Calculated properties

entrance-channel complex of the gas-phase InCl3 + PH3 → In(PH2)Cl2 + HCl protolysis, singlet spin state
functional: ωB97X-D3(BJ)
r(In–Cl) of the scissile bond: 2.32 Å
MBO(In–Cl) for the bond broken during the reaction: 0.97
r(H–P) of the scissile bond: 1.41 Å
MBO(H–P) for the bond broken during the reaction: 0.96
In-P internuclear distance for the bond formed in going from reactants to products: 2.64 Å
Mayer bond order for the indium–phosphorus bond established in the course of the reaction: 0.45